DFT results

Sr₂Ta₂O₇ (Cmcm), As_O center (site 4 of 5), substitution level 1/28 by r2SCAN+D3(BJ) -> net spin moment of the cell 1 μB, largest spin moment on one atom 0.438 μB
Au₆Zn₈Ga (101̄1) (R3̄), 11.9 Å thick by LDA (remark: doubtful: the cells may differ in a second way, such as a distortion that only some of them made, so their differences needn't come from the stated change) -> work function 4.9 eV
PtNiCuRu (Imm2) by r²SCAN -> volume 13 Å³ per atom
FeGe2, (100) film, about 9 Å thick, with Pb for the outermost Ge by PBEsol -> net moment 0.5 μB per atom
Tl2HfSe3 (P21/m), (010) surface, 4.0 Å film by LDA -> calculated smallest direct gap 1.820 eV
NbW₄Si₁₀ (I4/mmm) by BEEF-vdW -> energy of formation -0.3 eV per atom
Cs₅F₄Cl (1 1 0) (C2/m), 8.1 Å thick by r2SCAN+SOC -> electron affinity 0.5 eV
Hf₃PtSe₈ (C2/m), isolated sheet, 1L nanosheet by HSE06+D3 -> cleavage energy 0.2 J/m²
Mg₂CdSe₃ (Cc) by HSE06 -> energy of formation -1.2 eV per atom
Li₁₀CuAgO₈ (C2/m) by HSE06 -> mean distance from Cu to its 4 nearest neighbours 1.858 Å, mean distance from Ag to its 4 nearest neighbours 1.978 Å
La₅Y₃Bi₄As₂Te₂ (Cm) by PBEsol -> energy of formation -1.3 eV per atom
Ga₂AlBAs₄ (112̄0) (R3m), 9.6 Å thick by PBEsol -> ionization potential 5.0 eV
Mg₂AuZn₃ (Fmmm) by HISS -> density of states within about 0.4 eV of the Fermi level 0.232 states/eV per atom
CaPb₄S₅ (I4/m) by r²SCAN -> lattice constant a 9.377 Å, lattice constant c 5.925 Å
Ga₃Bi (101̄0) (P6₃/mmc), 11.4 Å thick by OFR2 -> work function 4.1 eV
Mg₂Cd₃Se₂Te₃ (Imm2), neutral v_Te center (next to 4 Mg), relative to the pure elements, supercell of 30 atoms by PBEsol -> defect formation energy 3.3 eV
Pb₂CdO₂BrCl (P1̄) by rVV10 -> energy of formation -1.3 eV per atom
Sc₃Pt₂In (1 0 1) (P4/mmm), 12.6 Å thick by r2SCAN+SOC -> work function 3.8 eV
MoVPtWSe₈ (P2) by rev-vdW-DF2 -> reflectance at 589 nm 41.54 %, refractive index at 589 nm 3.410, extinction coefficient at 589 nm 1.971, refractive index at 193 nm 1.558, extinction coefficient at 193 nm 1.811
Y3CuAl5 (P-62m), (10-10) surface, 12.0 Å film by r²SCAN (remark: doubtful) -> density of states within about 0.2 eV of the Fermi level 0.444 states/eV per atom
Sr₃Pt₄Zn₄ (I4̄2m), neutral Ptᵢ center, relative to the pure elements, supercell of 33 atoms by r²SCAN -> defect formation energy 0.1 eV
NaCuBrI (P3m1) by PET-OMAD-S (machine-learned potential) -> volume 30 Å³ per atom
Mg₂VI₆ (P3̄1m), isolated sheet, 1L nanosheet by PBEsol+SOC -> largest spin moment on one atom 2.594 μB, largest orbital moment on one atom, in size 0.031 μB
W3Mo2S10 (Cm), sheet, 2 layers by HISS (remark: doubtful) -> ionization potential 6.0 eV
Sn₂Ge₂SSe₇ (P3m1), neutral S_Se center (site 4 of 7), relative to the pure elements, supercell of 36 atoms by r2SCAN+D3(BJ) -> defect formation energy -0.3 eV
Ga4Al2PSb3As2 (P1) by HSE06 -> mean distance from Sb to its 4 nearest neighbours 2.635 Å
Ti₅In₄ (I4/mmm) by MACE-MPA-0 (machine-learned potential) -> energy of formation -0.1 eV per atom
B₄TeSe₃S₄ (P1) by r2SCAN+D3(BJ) (remark: doubtful: the cell and its end members may not have kept one structure) -> energy of mixing from BSeS and BTeS in the P-1 structure 2.257 meV/atom
ordered Y₂Si₁.₅Ge₁.₅ (Cm) by WC -> density of states within about 0.4 eV of the Fermi level 0.363 states/eV per atom
Pd5Ag2Bi (C2/m), neutral Ag-on-Pd antisite (next to 4 Ag, 2 Bi and 6 Pd), 32-atom cell, from the pure elements by PBEsol -> defect formation energy 0.4 eV
ordered Zr₀.₇₅Ti₀.₂₅Se₂ (R3̄m), isolated sheet, 2 ML by HSE06+D3 -> cleavage energy 0.2 J/m²
Cs₂HfBr₅I (I4mm) by TPSS -> hole mass (harmonic mean over directions) 0.970 m_e